At the r2SCAN level, cadmium-doped 4H-SiC (P6_3mc) containing 1.3×10²¹ cm⁻³ of substitutional Cd_Si (2.78% of that sublattice) (periodic array of neutral dopants, site beside 4 C (hexagonal), at the undoped r2SCAN lattice, site symmetry 3m) (remark: not checked against measurements; another form is close in energy, and other methods may prefer it) shows a mean radius R_1 of the first coordination shell of Cd of 2.153 Å, a minimum nearest-neighbor bond length d_min of Cd of 2.151 Å, a max. Cd NN distance of 2.159 Å, an off-centre displacement of cadmium of 0.01 Å, a magnetic moment per dopant atom of 1.89 μB and a mean nearest-neighbour distance at the substitution site in the pristine host of 1.888 Å.